Simulation summary

Within HSE, H interstitial in an amorphous In-Zn mixed oxide (In:Zn = 2:1 by moles of metal) (Fermi level at the conduction band edge, relative to ½H2) (remark: a learned potential made the glass; the activation energy is too high, to judge by measurements) is found to have a std. dev. over samples of the combined lowest formation energy and long-range migration barrier, charge +1 of 0.10 eV. Within HSE06 at r2SCAN's lattice, a defect pair of interstitial C and vanadium on the Si site in 4H-SiC (4H polytype, charge 0, Cs symmetry, local vibrational mode: the 2nd highest of 3, an asymmetric Si-C-V stretch) (remark: may lie within the host's longitudinal optical band) is found to have a harmonic wavenumber of 991 1/cm. HCHO adsorbed on Ru(0001) precovered with 1.9 (Cp) per nm² (1.59 nm² cell) was studied in rev-vdW-DF2 (remark: this method missed its lab check on clean surfaces; the clean surface's cell may differ in width), where its adsorption energy difference from the bare surface (positive if weaker) equals -0.03 eV. The reaction Si-O + HBr → Si-Br + H-O of one molecule with one Si-O bond in OSG (SiCOH) with one methyl group per three Si atoms (modeled as Si30C10O55H30) (one typical bond, r = 1.63 Å, θ(Si–O–Si) = 144°, nearest neighbors of attacked Si: 3 O and 1 C, of leaving O: 2 Si) was studied in r2SCAN on r2SCAN+rVV10 geometries (remark: barely checked against measurements; the glass is a bond-switching model; probably about 0.2 eV too low, to judge by coupled cluster on molecules; the attacked bond doesn't fully break; a higher saddle may lie on the way), where its relative TS energy ΔETS (w.r.t. the gas-phase reactant and guest-free glass) equals 1.85 eV and its ETS − E(lowest state of the molecule beside the bond) equals 1.53 eV.